RPBE-D3//r²SCAN+rVV10 run on SiCl4 on (2×1) Si0.5Ge0.5(100) with the dimer dangling bonds saturated by chlorine, one Cl per dimer atom, molecular adsorption, coverage 0.82 nm⁻² (remark: not checked against measurements; one random arrangement of the alloy) finished: ΔE_ads (negative means binding) = -0.26 eV
r²SCAN+rVV10//rev-vdW-DF2 run on SiO on Rh(211) (remark: the same calculation in rev-vdW-DF2 missed its lab check; the slab's lower magnetic state isn't used) finished: binding energy to the surface (negative if bound) = -4.61 eV, formation energy w.r.t. H2O(g) + SiH4(g) + H2(g) = -2.86 eV
HSE06-D3//r²SCAN+rVV10 run on HF adsorbed on hydroxylated α-Al2O3(0001), with 5.1 terminal OH and 5.1 bridging OH per nm², coverage 0.73 per nm², intact (remark: not checked against measurements; at best metastable, as a reacted form is lower in r2SCAN+rVV10) finished: ΔE_ads (negative means binding) = -0.83 eV
RPBE-D3//r²SCAN+rVV10 run on atomic Cl adsorbed on a free monolayer of h-BN, coverage of 0.74 × 10¹⁴ cm⁻² (remark: not checked against measurements) finished: ΔE_ads (negative means binding) = -0.62 eV, adsorption energy referenced to half a gas-phase Cl2 molecule = 0.68 eV
RPBE//rev-vdW-DF2 run on SiH2I2 adsorbed on tetragonal MoSi2(110) with mixed Mo/Si termination (remark: the same calculation in rev-vdW-DF2 missed its lab check) finished: binding energy to the surface (negative if bound) = -1.42 eV, formation energy w.r.t. HI(g) + SiH4(g) + H2(g) = -2.65 eV
ωB97M-V//r²SCAN+rVV10 run on TiCl4 adsorbed on Ge(100)-(2×1), with one SH and one H on each dimer, and every SH on the same side of the row, coverage 0.78 per nm², intact (remark: not checked against measurements) finished: ΔE_ads (negative means binding) = -0.56 eV
rev-vdW-DF2//r²SCAN+rVV10 run on H2/anatase TiO2(101) adsorption system with a bare substrate, molecular adsorption, coverage 0.86 nm⁻² finished: ΔE_ads (negative means binding) = -0.12 eV
optB88-vdW//rev-vdW-DF2 run on adsorbed AlCl2I on Al-terminated Al3Ta(110) (remark: the same calculation in rev-vdW-DF2 missed its lab check) finished: binding energy to the surface (negative if bound) = -2.42 eV, E_form using solid Al and HCl, HI and H2 gases as references = -5.59 eV
rev-vdW-DF2//r²SCAN+rVV10 run on HBr adsorbed on the clean MgO(100) surface, molecular adsorption, coverage 0.71 nm⁻² (remark: not checked against measurements; at best metastable, as a reacted form is lower in r2SCAN+rVV10) finished: ΔE_ads (negative means binding) = -0.22 eV
r²SCAN+rVV10//rev-vdW-DF2 run on AlCpI2 adsorbed on Al/Co-terminated CoAl(110) (remark: the same calculation in rev-vdW-DF2 missed its lab check; a bond is so stretched that an adsorbate may be little more than its pieces; close to its periodic image, so may depend on the cell's size; the slab's lower magnetic state isn't used) finished: binding energy to the surface (negative if bound) = -4.72 eV, E_form using solid Al and CH4, HI and H2 gases as references = -0.28 eV
RPBE//rev-vdW-DF2 run on atomic F adsorbed on Al-terminated θ-CuAl2(001) (remark: the same calculation in rev-vdW-DF2 missed its lab check) finished: binding energy to the surface (negative if bound) = -5.24 eV, energy of formation from HF(g) and H2(g) = -1.56 eV
RPBE-D3//r²SCAN+rVV10 run on BCl3 adsorbed on bare In0.5Ga0.5As(110), coverage 0.69 per nm², intact (remark: the same calculation in r2SCAN+rVV10 missed its lab check; the alloy is an ordered stand-in) finished: ΔE_ads (negative means binding) = -1.02 eV
rev-vdW-DF2 run on MgCp2 adsorbed on Mo(110), with half a layer of O in threefold hollows (2×1), molecular adsorption, coverage 0.89 nm⁻² (remark: not checked against measurements; partly dissociated, with a bond stretched by over 18%) finished: ΔE_ads (negative means binding) = -1.65 eV
r²SCAN+rVV10 run on SiCl4 on Si(100)(2×1) with a single NH2 and a single H on each dimer, the NH2 groups aligned on one side of the row, molecular adsorption, coverage 0.85 nm⁻² (remark: not checked against measurements) finished: ΔE_ads (negative means binding) = -0.41 eV
ωB97M-V//r²SCAN+rVV10 run on hexafluoroacetylacetone (enol) adsorbed on amorphous SiO2 with 4.1 Si-CH3 per nm², molecular adsorption, coverage 0.69 nm⁻² (remark: not checked against measurements; one small patch, and a learned potential made the glass; at best metastable, as a reacted form is lower in r2SCAN+rVV10) finished: ΔE_ads (negative means binding) = -0.78 eV
HSE06-D3//r²SCAN+rVV10 run on MeOH adsorbed on bare hexagonal La2O3(0001), coverage 0.83 per nm², intact (remark: at best metastable, as a reacted form is lower in r2SCAN+rVV10) finished: ΔE_ads (negative means binding) = -0.84 eV
vdW-DF2 run on SiH2(NEt2)2 adsorbed on bare Ir(111), molecular adsorption, coverage 0.63 nm⁻² (remark: the same calculation in r2SCAN+rVV10 missed its lab check; at best metastable, as a reacted form is lower in r2SCAN+rVV10) finished: ΔE_ads (negative means binding) = -0.94 eV
RPA@PBEsol//r²SCAN+rVV10 run on atomic H adsorbed on bare Al(111), coverage 0.91 per nm² (remark: not checked against measurements) finished: ΔE_ads (negative means binding) = -2.02 eV
RPBE run on NH3 adsorbate on the clean (0001) surface of ruthenium, molecular adsorption, coverage 0.99 nm⁻² (remark: the same calculation in r2SCAN+rVV10 missed its lab check) finished: ΔE_ads (negative means binding) = -0.68 eV
HSE06-D3//r²SCAN+rVV10 run on iPrOH adsorbed on β-Si3N4(0001) with 6.0 NH2 and 6.0 NH per nm², molecular adsorption, coverage 0.67 nm⁻² (remark: not checked against measurements) finished: ΔE_ads (negative means binding) = -0.58 eV
rev-vdW-DF2//r²SCAN+rVV10 run on F2 adsorbed on fluorinated monoclinic HfO2(001) with 7.6 bridging F per nm², molecular adsorption, coverage 0.95 nm⁻² (remark: not checked against measurements; one of several forms of this termination; the surface is metastable, as it has a lower form; at best metastable, as a reacted form is lower in r2SCAN+rVV10) finished: ΔE_ads (negative means binding) = -0.19 eV
RPBE//rev-vdW-DF2 run on adsorbed SiCl3CH3 on Si-terminated CoSi2(111) (remark: the same calculation in rev-vdW-DF2 missed its lab check) finished: binding energy to the surface (negative if bound) = 0.21 eV, E_f (vs. CH4(g), SiH4(g), HCl(g), H2(g)) = -1.75 eV
rev-vdW-DF2 run on CO2 adsorbed on bare Cu(111), coverage 1.14 per nm², intact (remark: the same calculation in r2SCAN+rVV10 missed its lab check) finished: ΔE_ads (negative means binding) = -0.14 eV
r²SCAN+rVV10//rev-vdW-DF2 run on PF3 adsorbed on IrAl(110) exposing both Al and Ir atoms (remark: the same calculation in rev-vdW-DF2 missed its lab check) finished: binding energy to the surface (negative if bound) = -2.46 eV, formation energy w.r.t. HF(g) + PH3(g) + H2(g) = -3.86 eV
HSE06-D3//r²SCAN+rVV10 run on InMe3 adsorbed on hydroxylated bixbyite Y2O3(111), with 3.1 bridging OH per nm², coverage 0.52 per nm², intact (remark: not checked against measurements) finished: ΔE_ads (negative means binding) = -2.07 eV
r²SCAN+rVV10 run on acetone adsorbed on bare W(110), molecular adsorption, coverage 0.88 nm⁻² (remark: this method missed its lab check) finished: ΔE_ads (negative means binding) = -2.24 eV
r²SCAN+rVV10//rev-vdW-DF2 run on HMe-amd adsorbed on Si-terminated NiSi2(111), HMe-amd: N,N'-dimethylacetamidine (remark: the same calculation in rev-vdW-DF2 missed its lab check) finished: binding energy to the surface (negative if bound) = -1.63 eV, formation energy w.r.t. CH4(g) + NH3(g) + H2(g) = 3.51 eV
rev-vdW-DF2 run on adsorbed CH3C(CH3)NH on Si-terminated Mo3Si(110) (remark: this method missed its lab check) finished: binding energy to the surface (negative if bound) = -1.39 eV, formation energy w.r.t. CH4(g) + NH3(g) + H2(g) = 1.73 eV
optB88-vdW//rev-vdW-DF2 run on AlI adsorbed on Al-terminated γ-TiAl(110) (remark: the same calculation in rev-vdW-DF2 missed its lab check) finished: binding energy to the surface (negative if bound) = -2.39 eV, reaction energy of formation from solid aluminum, gaseous HI and gaseous H2 = -2.07 eV
RPBE//rev-vdW-DF2 run on adsorbed Al(CH3CH(CH2)CH3)2F on the Al–Rh-terminated (110) surface of RhAl (remark: the same calculation in rev-vdW-DF2 missed its lab check) finished: binding energy to the surface (negative if bound) = -0.33 eV, E_form using solid Al and CH4, HF and H2 gases as references = 4.71 eV
r²SCAN+rVV10 run on C2H5SH* on an otherwise adsorbate-free Pt(111) facet, molecular adsorption, coverage 0.94 nm⁻² (remark: this method missed its lab check) finished: ΔE_ads (negative means binding) = -1.72 eV
RPBE-D3//r²SCAN+rVV10 run on Ta(NtBu)(NEt2)3 adsorbed on amorphous InGaZnO4 with 6.9 OH per nm², molecular adsorption, coverage 0.43 nm⁻² (remark: not checked against measurements; one small patch, and a learned potential made the glass; the surface is metastable, as it has a lower form; a bond of the surface opens) finished: ΔE_ads (negative means binding) = -1.53 eV